Computed values

Formula  Space group  Method  Remark  Result
Au3I2ClBr6  C2/m  revTPSS  doubtful: it includes the strain energy of another functional's geometry  heat of formation 0.03 eV/atom
MnFeCo2Ni  Fmm2  GGA-PBEsol  -  V/N 10.6 A^3/atom
AlScSi2  P-3m1  LDA (VWN)  -  density of electronic states g(E) within roughly 0.2 eV on either side of the Fermi level 0.272 states/eV per atom
CuW4Nb2Ta  R-3m  BLYP  -  density of electronic states g(E) within roughly 0.2 eV on either side of the Fermi level 0.560 states/eV per atom